Calculated properties

Formula	Space group	Method	Result
2H-barium nickelate	P6_3/mmc	HSE06 hybrid DFT	computed smallest direct band-gap energy Eg,dir 3.26 eV; computed SOC-corrected band gap 3.23 eV
Ca3Mg3Te2O12	Ia-3d	HSE06 hybrid DFT	computed smallest direct band-gap energy Eg,dir 5.07 eV